Computed values

MnFeBr4 in R-3m, S substituting for Br (next to 3 Mn), 1 in 16 | r²SCAN | net spin moment of the cell: 35.39 μB | largest spin moment on one atom: 4.581 μB
Y₃SbO₇ in Cmcm, #63, point defect Ge_Sb, 1 in 4 | r2SCAN+rVV10 | net spin moment of the cell: 1 μB | largest spin moment on one atom: 0.177 μB
NiWO4 in P2/c, Fe substituting for W, 1 in 4 | r²SCAN (remark: not the ground state) | net spin moment of the cell: 10 μB | largest spin moment on one atom: 2.565 μB
YTiSi2O7 in C2, H substituting for O (site 2 of 4), 7.14% H | GGA-PBEsol | net spin moment of the cell: 3 μB | largest spin moment on one atom: 1.026 μB